DFT results

- diamond cubic elemental silicon, Si interstitial (Si_i), charge +1, spin 1/2, about C3v symmetry, nucleus: Si with 4 Si at 2.35 to 2.38 Å, 3.06 Å from the atom with the most spin, mean of 3 alike: r²SCAN on HSE06 geometries (remark: this charge is never the stable one; the isotropic part lacks core polarization) isotropic ²⁹Si hyperfine coupling a -16.2 MHz, axial ²⁹Si hyperfine coupling b (A∥ = a + 2b) -1.58 MHz